Compound, Symmetry, System, Method, Remark, Result
(001)-oriented t-sodium thioantimonate surface, -, 10.8 Å thick film, TM, -, E_vac − E_CBM 3.9 eV
(100)-oriented TaW₂B₄ surface, "Immm, #71", 7.7 Å thick film, HSE, -, work function φ 4.5 eV
Y₂O₂BrI, "P4mm, #99", "Se substituting for Br, 1/4 substitution", SCAN+rVV10, "doubtful: differences from other cells or methods may come from unequal k-meshes, smearings or other settings", maximum site-projected spin moment 0.500 μB
YFe2O4, C2/m, "neutral Fe interstitial, 28-atom cell", HSE, -, calculated maximum bandgap in the neighbourhood of the Fermi energy 1.109 eV; calculated energy of the lowest unoccupied state relative to the highest occupied state 1.109 eV; total spin magnetic moment of the cell 4 μB; maximum site-projected spin moment 3.875 μB